At the r2SCAN+rVV10 level, a single Nb adatom at a close-packed step of Ag(100) (remark: the adatom is metastable, as it's lower once it enters or rearranges the surface) shows a d(Ag)_min at the bottom of the step of 2.82 angstrom, an atoms-in-molecules (Bader) charge at the step foot of 0.68 e and a magnitude of the Hirshfeld-partitioned spin moment at the step foot of 3.07 μB.